Computed values

Rb2PdH6 [Fm-3m], -0.5% biaxial strain in the (001) plane by r²SCAN (remark: doubtful) -> harmonic average of the effective mass of holes over crystal directions 3.658 m_e
Se2TeZn3 [P31m, #157] by PBEsol -> volume 24.2 Å³ per atom